Simulation summary

Q: What does r²SCAN give for Mo4P3 in Pnma?
A: The interband imaginary permittivity ε″ at 0.5 eV is 74, the interband imaginary permittivity ε″ at 0.75 eV is 54, the interband imaginary permittivity ε″ at 1 eV is 42, the interband imaginary permittivity ε″ at 1.25 eV is 37, the interband imaginary permittivity ε″ at 1.5 eV is 31 and the interband imaginary permittivity ε″ at 2 eV is 24.

Q: What does r²SCAN give for Mo2Mn3Si in No. 194?
A: The Drude plasma frequency is 2.11 eV, the RMS Fermi velocity is 1.78 ×10⁵ m/s, the electrical resistivity times electron MFP is 21.4 ×10⁻¹⁶ Ω m², the lowest Drude plasma frequency is 1.77 eV, the largest intraband plasma frequency is 2.66 eV and the resistivity scaling figure of merit ρλ for the best axis is 14.3 ×10⁻¹⁶ Ω m².

Q: What does r²SCAN give for HgZr(AsO4)2 in No. 12?
A: The As–O nearest-neighbor distance is 1.67 Å, the Hg–O nearest-neighbor distance is 2.02 Å and the Zr–O nearest-neighbor distance is 2.04 Å.

Q: What does r²SCAN give for AgHg2PdF8 in No. 10?
A: The m_e* is 4.20 m_e.